DFT results

r²SCAN+U gives monoclinic WNbCa₂O₆ (P2₁/c) a hole mass along the b-axis of 1.8 mₑ, a hole effective mass mh* at 4° from [100] of 5.3 mₑ and a m* of holes at 4° from the normal to (001) of 14 mₑ. r²SCAN+rVV10 gives triclinic C₈H₃₄Al₂N₆O₁₆P₄ (P1̄) a hole effective mass at 17° from the b axis of 10 mₑ and a hole effective mass at 24° from the c axis of 17 mₑ. r²SCAN+rVV10 predicts that monoclinic C₁₂H₁₆Cl₂O₂ (P2₁/c) has a mh* (∥ a) of 3.5 mₑ and a hole mass along the b-axis of 41 mₑ. r²SCAN+rVV10 predicts that rhombohedral UAc₃K₃S₈ (R3̄m) has an in-plane (ab) hole effective mass of 20 mₑ.